First-principles data

## PtS2 in Pbca, No. 61, freestanding sheet, 3 layers
vdW-DF-cx results
conduction band minimum below the vacuum level: 4.08 eV

## SrLaAuSTe2 in Cmcm, (010) surface, 21.6 Å film
DFT-LDA results
conduction band minimum below the vacuum level: 3.34 eV